## ZrPdSb (#62), V$_{\mathrm{Pd}}^{0}$ center, 24 atoms/cell
r2SCAN+SOC results
density of states within about 0.4 eV of the Fermi level: 0.479 states/eV per atom

## IrAsTe (P21/c), (001) surface, 9.3 Å film
TM results
electron affinity: 4.56 eV

## V3Ni (Pm-3n), Sb substituting for Ni, 25% Sb
PBEsol results
density of states within about 0.4 eV of the Fermi level: 1.392 states/eV per atom

## Sr$_2$Pt$_2$Sn(010) slab (#15), 8.9 Å thick
HSE06 results
density of states within about 0.2 eV of the Fermi level: 0.411 states/eV per atom

## La$_2$Ni$_2$In(100) slab (#127), 7.5 Å thick
PBEsol results
work function: 2.67 eV

## BaSr$_2$Pd$_2$(100) slab (#36), 4.5 Å thick
vdW-DF3-opt2 results
work function: 2.37 eV

## LiBiZr$_2$O$_6$ (#146)
HSE06 results
remark: doubtful: it includes the strain energy of another functional's geometry
formation energy: -2.67 eV per atom

## Ba4AgZn3 (Pmm2), neutral Ag vacancy, 32-atom cell
r2SCAN results
mean outward shift of the defect site's first shell of neighbours: 0.074 Å
largest shift of a host atom: 0.126 Å

## Ca$_3$Pt$_4$Ga$_4$ (#121), Al$_{\mathrm{Ga}}$ center, 1 out of 12
LDA results
density of states within about 0.4 eV of the Fermi level: 0.337 states/eV per atom

## RhCo (I41/amd), (001) surface, 12.9 Å film
PBEsol results
net magnetic moment: 0.98 μB per atom

## Ba$_2$PbF$_6$ (#71)
r2SCAN results
formation energy: -3.67 eV per atom

## RhIr$_2$Te$_6$(100) slab (#12), 10.0 Å thick
HISS results
density of states within about 0.2 eV of the Fermi level: 0.396 states/eV per atom